Computed values

A neutral silver interstitial (Agᵢ) in LaAgGa₂Al intermetallic (I4̄m2, No. 119) (25-atom cell) was studied in r2SCAN meta-GGA, where its electronic density of states near the Fermi level (within about 0.4 eV) equals 0.245 states/eV per atom.
Na₂TiTeO₆ (R3, No. 146) was studied in HSE06 hybrid DFT, where its calculated largest spacing between adjacent energy levels near the Fermi level equals 4.485 eV and its calculated HOMO-LUMO gap equals 4.485 eV.
A gallium atom occupying a nickel lattice site (Ga_{Ni}) in shandite Ni₃Pb₂S₂ (1 in 12) was studied in DFT-LDA, where its calculated HOMO-LUMO gap equals 0.000 eV.
A (112̄0) thin film of PdNi intermetallic (about 8 Å thick, with Fe for the outermost Pd) was studied in HSE06 hybrid DFT, where its total magnetic moment per atom equals 1.14 μB per atom.
The (110) surface of In8Sn3 (C2/m) (8.7 Å film) was studied in r2SCAN meta-GGA, where its average nearest-neighbor distance equals 3.114 Å, its slab thickness between the outermost nuclei equals 7.739 Å and its smallest interatomic separation equals 3.040 Å.
A (010)-oriented surface of V₄NiGa intermetallic (Cmmm, No. 65) (18.6 Å film) was studied in DFT (PBEsol), where its electronic density of states near the Fermi level (within about 0.2 eV) equals 1.008 states/eV per atom.
the potassium indium titanium chloride K₂InTiCl₆ (R3̄, No. 148) was studied in vdW-DF, where its electronic density of states near the Fermi level (within about 0.4 eV) equals 0.415 states/eV per atom, its spin polarization ratio near the Fermi energy equals 99.66 % and its maximum local spin moment equals 0.942 μ_B.
the cesium indium chloride Cs₂InCl₅ (I4mm, No. 107) was studied in DFT (PBEsol), where its me* equals 0.61 m_e.
Substitutional molybdenum (Mo_{Nb}) (16-fold site) in Nb (P6₃/mmc, No. 194) (1 in 36) was studied in DFT (PBEsol), where its electronic density of states near the Fermi level (within about 0.4 eV) equals 0.828 states/eV per atom.
Measurements on NiCl2 (CdCl2 type, R-3m) find an ordered moment of 2.11 μB (for Ni). Measurements on NiCl2 (phase not stated) find a band gap of 4.7 eV (charge-transfer gap). Within HISS, the nickel chloride NiCl₂ (P6₃mc, No. 186) is found to have a calculated largest spacing between adjacent energy levels near the Fermi level of 5.068 eV, a calculated HOMO-LUMO gap of 5.068 eV and a maximum local spin moment of 1.712 μ_B.
the bismuth yttrium indium oxide Bi₄YIn₃O₁₂ (P1, No. 1) was studied in r2SCAN meta-GGA, where its average volume per atom equals 14.5 Å³/atom.
Within mTASK, a gallium atom occupying a palladium lattice site (Ga_{Pd}) in palladium tin selenide PdSnSe₃ (C2/m, No. 12) (1 in 6) is found to have a calculated largest spacing between adjacent energy levels near the Fermi level of 0.626 eV and a calculated HOMO-LUMO gap of 0.513 eV.
Within rev-vdW-DF2, a neutral selenium interstitial (Seᵢ) in GeSb₂Se₄ (R3m, No. 160) (28-atom cell) is found to have a largest atomic shift in the host crystal of 1.186 Å.
Within DFT (PBEsol), a neutral Y-on-Sc antisite (site 2 of 4) in YSc4AlN6 (Cm) (24-atom cell) is found to have a calculated HOMO-LUMO gap of 0.087 eV.
A nitrogen atom occupying a carbon lattice site (N_{C}) in Hf₂TlC MAX phase (1 in 8) was studied in DFT (PBEsol), where its electronic density of states near the Fermi level (within about 0.4 eV) equals 0.266 states/eV per atom.
Within rSCAN, the titanium vanadium oxide TiVO₄ (Pmc2₁, No. 26) is found to have a total magnetic moment per atom of 0.17 μB per atom.